Computed values

- C2H6 adsorbed on Si(100)-(2×1), with one OH and one H on each dimer, and every OH on the same side of the row, coverage 0.85 per nm², intact: r²SCAN+rVV10 shortest nonbonded distance from C of the adsorbed species to H of the substrate surface 2.40 Å, largest change in d(C–H) from the free to the adsorbed molecule 0.003 Å, largest change in d(C–C) from the free to the adsorbed molecule 0.000 Å
- cubic scandium trialuminide (Al₃Sc) (Pm-3m), freestanding nanowire (growth direction [110], diameter 0.78 nm), 16 atoms per repeat, as Al12Sc4: RPBE on rescaled r²SCAN geometries (remark: functionals differ widely on its moments; its moments gain little, and may vanish with more k-points) maximum atomic magnetic moment 0.00 μ_B
- rutile tin dioxide, H incorporated on the O sublattice, in the growth that favours it most, with chemical potentials relative to the elements of -0.71 eV for H and -2.81 eV for O: r²SCAN with HSE06 band edges (remark: not checked against measurements) formation energy at the VBM for charge state +1 -0.84 eV, formation energy with the Fermi level at midgap 0.58 eV
- substitutional Ge on the Ni site 0.7 Å below the Ni-terminated δ-Ni₂Si(100) surface, axes b < a < c, Ge relaxes off the site: rev-vdW-DF2 (remark: this method missed its lab check on pure metals; reference state: a host atom moved far off its site) segregation energy relative to the equivalent site 3.8 Å below the surface (negative if this site is favored) -1.34 eV
- orthorhombic RbAu₃Ga₂ (Pnma), r2SCAN structure, axes b < c < a: PBEsol + Boltzmann transport with a constant relaxation time (remark: the same calculation in r2SCAN missed its lab check on Hall coefficients for a constant mean free path; so anisotropic that a polycrystal's value can lie far from the mean) low-field ordinary Hall constant at 295 K for a field applied along the a direction (positive if hole-like) -1.31 ×10⁻¹⁰ m³/C, 295 K ordinary Hall coeff. (low field, B along b, − for electrons, + for holes) 22.9 ×10⁻¹⁰ m³/C, ordinary part of the weak-field Hall coefficient at 295 K for H//c (RH < 0 if electron-like) 3.75 ×10⁻¹⁰ m³/C, orientationally averaged weak-field ordinary Hall coefficient at 295 K 8.45 ×10⁻¹⁰ m³/C
- reaction W((CH3)3CN)2(N(CH3)2)2* → W(CH3C(CH2)(CH3)N)((CH3)3CN)(N(CH3)2)2* + H* on W(110): RPBE//rev-vdW-DF2 activation energy from the adsorbed reactant 0.68 eV, energy of the activated complex relative to the reactant in the gas phase 0.06 eV
- amorphous Ga2O3, Ga atom (neighbours O at 1.88, 1.91, 1.97 and 2.35 Å; H at 1.54 Å; nearest metal Ga at 3.08 Å; 1.54 Å from the defect) at an O vacancy holding one H (charge -1; as H on metal; the missing O was bonded to 3 Ga; nearest metals Ga at 1.7 Å, Ga at 1.9 Å, Ga at 2.3 Å, Ga at 3.4 Å and Ga at 3.6 Å): r2SCAN meta-GGA (remark: not checked against measurements; a learned potential made the glass; metals trap two of the electrons, and in HSE06 such forms are almost never as stable as charge +1; without the cell's charged background, about 0.2 eV higher per unit of positive charge; with the core hole its sign may differ) initial-state chemical shift of the Ga 1s binding energy from its mean in the defect-free film 0.12 eV, initial-state Ga 1s core-level binding energy shift relative to the same atom in the defect-free structure -0.41 eV
- the gas-phase reaction NH3 + SiCl(OSiH3)3 → HCl + Si(NH2)(OSiH3)3, second reactant: a molecular model of a chloride; surface modeled: silica: PBE0-D3(BJ)//ωB97X-D3(BJ) (remark: not checked against measurements; the saddle lies below the separated products) ΔH‡ (298 K, singlet path, vs. separated reactants) 28.5 kJ mol⁻¹
- wurtzite-type Al₀.₆₇Sc₀.₃₃N with gadolinium substituted on 16.7% of the cation sites, stress-free, one quasi-random Al24Sc16Gd8N48 cell, single domain: HSE06 hybrid DFT (remark: not checked against measurements) C11 251 GPa, C12 141 GPa, C13 127 GPa, C33 177 GPa, C44 91 GPa
- beta-silicon nitride, Ge incorporated on the N sublattice, charge 0, spin 1/2, on the N site with 3 Si at a mean 1.73 Å, about C3h symmetry, nucleus: N with 3 Si at 1.76 Å, 2.84 Å from the atom with the most spin, mean of 2 alike: DD-PBE0 on HSE06 geometries (remark: this charge is never the stable one) isotropic hyperfine parameter A_iso of ¹⁴N 22.3 MHz, ¹⁴N dipolar HFCC A_dip (A∥ = A_iso + 2A_dip) 4.63 MHz, e²Qq/h (¹⁴N) -2.30 MHz, spin density integrated over the atom's Voronoi cell 0.099 electrons
- amorphous InGaZnO₄ with a low mass density of 5.24 g cm⁻³, H that isn't a hydroxyl's at an O vacancy holding one H (charge 0; with one electron trapped on metals): r2SCAN meta-GGA (remark: not checked against measurements; a learned potential made the glass; such forms are almost never the stable ones; some sites may ionize in a larger cell; some sites aren't minima in HSE06) isotropic part of the hydrogen-1 hyperfine tensor averaged over 14 sites 55 MHz, lowest ¹H Fermi contact hyperfine coupling among 14 sites 5 MHz, isotropic ¹H HFCC (max. of 14 sites) 149 MHz, 1σ scatter of the ¹H Fermi contact coupling over 14 sites 45 MHz
- subsurface interstitial B under the ferromagnetic Co(0001) surface, 2.1 B atoms/nm², most stable site 2.15 to 4.3 Å deep: rev-vdW-DF2 B z-coordinate relative to the top atoms of the clean slab (positive towards vacuum) -2.90 Å, B–Co NN distance 1.88 Å, B Bader charge -0.15 e, change in the slab's magnetic moment -1.6 μB
- O-covered Ir(111) (0.25 ML, fcc sites, 2×2), O atom (bonded to C and Al, and to Ir of the surface) of intact adsorbed AlMe2(OiPr), coverage 0.98 per nm²: PBEsol ΔSCF on r²SCAN+rVV10 geometries (remark: its lab check passed, but had no case like this; at best metastable, as a reacted form is lower) binding energy of the O 1s photoemission line (zero at the Fermi level, calibrated using one measured line) 530.76 eV
- alpha-gallium nitride, Sn incorporated on the Ga sublattice next to a missing Ga atom, charge -1, spin 1/2, about C1 symmetry, nucleus: N with 3 Ga at 1.92 to 1.93 Å, with the most spin: HSE06 hybrid DFT atomic p spin population ρp (PAW sphere) 0.548 electrons
- conversion of the SiIOC(CH₃)(CHC(CH₃)(O)) adsorbate to acetylacetonate and SiI adspecies at the Si-terminated (111) face of CoSi₂, acac: acetylacetonate: rev-vdW-DF2 (remark: this method missed its lab check) activation energy from the adsorbed reactant 1.35 eV
- Σ29 (520)[001] symmetric tilt grain boundary in diamond-cubic Ge: r2SCAN meta-GGA (remark: may depend on the cell's size) minimum Ge-Ge separation 2.40 Å
- zinc-blende Si₀.₅Ge₀.₅, interstitial H atom, an ordered alloy, charge 0, spin 1/2, about C3v symmetry, nucleus: Ge with 4 Si at 2.41 to 2.75 Å, with the most spin: PBEsol on HSE06 geometries (remark: this charge is never the stable one; probably depends on the cell's size; sensitive to the k-mesh; the isotropic part lacks core polarization) ⁷³Ge Fermi contact hyperfine interaction -24.6 MHz, b(⁷³Ge) (hyperfine tensor with A∥ = a + 2b) -4.34 MHz
- gas-phase abstraction from WBr₅ by CH₃ to form WBr₄ and CH₃Br: ωB97X-D3(BJ) change in entropy from reactants to products at 298 K and 1 bar 1.3 J/(mol K), ΔZPVE from reactants to products 17.3 kJ mol⁻¹
- orthorhombic hafnium monosilicide (HfSi) (Pnma), antisite Hf on the Si sublattice: r²SCAN + defect scattering theory (remark: not checked against measurements; only the initial slope, as a whole at.% may add far less; spin-orbit coupling would change it) orientationally averaged specific residual resistivity (dilute limit) 169 μΩ cm per at.%, specific residual resistivity along the a axis (dilute limit) 167 μΩ cm per at.%, specific residual resistivity along the b axis (dilute limit) 159 μΩ cm per at.%, Δρ0,c per at.% in the dilute limit 181 μΩ cm per at.%
- CuAu-ordered GaAlAs2 (P-4m2), Zr on Ga's site, an ordered alloy: r2SCAN meta-GGA Bader charge on Zr for defect charge state q = +1 1.80 e, Bader charge on Zr for defect charge state q = 0 1.61 e
- a free-standing (101) film of 16 cation layers cut from polar orthorhombic (Pca21) HfO2, polar axis c, bare, faces named by its polarization as cut: r²SCAN+rVV10 (remark: not checked against measurements; the film left that phase as it relaxed, and what it became depends on the search; the phase may yet survive in DFT; a lower form may have been missed) cation Bader charge averaged over cation layer 7 (layer 1 at the positive polar face) 2.67 e, cation Bader charge averaged over cation layer 8 (layer 1 at the positive polar face) 2.66 e, cation Bader charge averaged over cation layer 9 (layer 1 at the positive polar face) 2.66 e, cation Bader charge averaged over cation layer 10 (layer 1 at the positive polar face) 2.66 e, cation Bader charge averaged over cation layer 11 (layer 1 at the positive polar face) 2.66 e, cation Bader charge averaged over cation layer 12 (layer 1 at the positive polar face) 2.66 e
- bare Ru(0001), surface Ru atom (bonded to 9 Ru, and to 2 C of the adsorbate; 0.1 Å above the adsorbate-free surface's top heavy atom; one of 2 alike) beside reacted Pt(MeCp)Me3 (split into C2H6Pt (on Ru), C6H7 (on Ru) and CH3 (on Ru)), coverage 0.99 per nm²: r²SCAN on r²SCAN+rVV10 geometries (remark: other products may be lower) Bader effective charge of ruthenium in the ground state 0.07 e, Bader charge on Ru in the core-hole state, including the charge of the hole -0.22 e, range of initial-state Ru 3d5/2 core-level shifts among like atoms (max − min) 0.06 eV
- a 3-atom W cluster on α-cristobalite SiO2(101) with 4.9 Cl per nm²: r²SCAN+rVV10 (remark: this method missed its lab check; reactions weren't searched for, so a lower one may exist) ΔE (surface-bond-breaking vs lowest-energy intact configuration) -3.32 eV
- a (111) superlattice of rock-salt MgO and BeO, 1 and 1 cation planes in turn, stress-free, space group R32: DFT (PBEsol) (remark: not checked against measurements; the rock-salt cell is probably only metastable; the structure is a saddle, not a minimum; a negative frequency is imaginary) softest optical mode frequency at Γ (16 atoms per cell, LO-TO splitting not included) -260 cm^-1, highest optic-mode wavenumber at the Brillouin-zone centre (cell of 16 atoms, LO–TO splitting omitted) 829 cm^-1
- am-In₂O₃, In atom (bonded to 6 O; 3.40 Å from the defect) at interstitial H (charge -1; as a hydroxyl; nearest metals In at 2.2 Å, In at 2.4 Å, In at 2.5 Å, In at 3.0 Å and In at 3.4 Å): r2SCAN meta-GGA (remark: not checked against measurements; a learned potential made the glass; it may ionize in a larger cell; metals trap two of the electrons, and in HSE06 such forms are almost never as stable as charge +1; without the cell's charged background, about 0.2 eV higher per unit of positive charge; with the core hole its sign may differ) initial-state chemical shift of the In 1s binding energy from its mean in the defect-free film 0.18 eV, initial-state In 1s core-level binding energy shift relative to the same atom in the defect-free structure 0.02 eV
- gas-phase reaction MoCl4(OiPr) → MoCl3(OiPr) + Cl: a collision-limit estimate on ωB97M(2)//PBE0-D3(BJ) (remark: not checked against measurements) upper bound on log10(k∞/s⁻¹) at 200 °C -9.8, upper bound on log10(k∞/s⁻¹) at 300 °C -5.1, upper bound on log10(k∞/s⁻¹) at 400 °C -1.9
- gas-phase ion-pair formation e⁻ + AlMe2Cl → AlMe2⁺ + Cl⁻ + e⁻: ωB97M-V//ωB97X-D3(BJ) (remark: not checked against measurements) 0 K thermochemical threshold energy 7.78 eV
- amorphous In-Ga-Zn oxide (In:Ga:Zn = 1:2:1), O atom (neighbours Ga at 1.83 Å (which has 4 O), Ga at 1.85 Å (4 O), In at 2.32 Å (6 O)), defect-free, quenched sample 4, 1 eV broadening, energy scale calibrated to ZnO's measured peak: r²SCAN with a full core hole (remark: such values missed their lab check; a learned potential made the glass) O K-edge absorption threshold (taken at a cross-section of 0.25 Mb) 532.36 eV, O K-edge XAS centroid (528–548 eV) 538.36 eV, energy of the 1st of 3 peaks in the oxygen K-edge X-ray absorption spectrum 533.9 eV, photon energy of O K-edge absorption peak 2 of 3 536.0 eV, O K-edge XANES peak position (peak 3 of 3) 541.0 eV
- the aqueous cleavage of the Si-O bond of SiF3-OAs(OH)2 (a cluster model of arsenic-doped oxide) by water (helped by H3PO4), 3 further explicit waters, etchant at 1 mol/L, associative path: r²SCAN-D4/SMD//B3LYP-D4 (remark: this method missed its lab check) ΔG‡ at 25 °C (maximum rise in G from the reactants or any prior minimum) 23.2 kJ mol⁻¹, log10 of the reaction rate per bond in 1/s from the Eyring equation at 25 °C with 1 M etchant 8.7
- gas-phase dissociative ionization e⁻ + Ni(OH)(acac) → Ni(OH)⁺ + acac + 2 e⁻, acac: acetylacetonato: B2GP-PLYP-D3(BJ)//ωB97X-D3(BJ) (remark: not checked against measurements) 0 K thermochemical threshold energy 12.76 eV
- polar orthorhombic ZrO₂ (space group 29) with cation-site Sr at 3.12% and compensating O vacancies on 1.56% of the O sublattice, (001) film at +2% biaxial strain, one quasi-random Zr31SrO63 cell: HSE06 on r²SCAN+rVV10 geometries (remark: not checked against measurements) calculated E_gap (counting any defect levels) 4.99 eV
- otherwise hydrogen-covered 4H-SiC(0001), reaction C2H2(g) → C2H2* (addition to dangling bonds; one C atom bonds to each site) at two neighbouring top atoms (bare Si and bare Si), 0.98 nm² cell: rev-vdW-DF2//r²SCAN+rVV10 (remark: not checked against measurements; its electronic state is in doubt) reaction energy with the separated reactants as the zero of energy, to the product -4.31 eV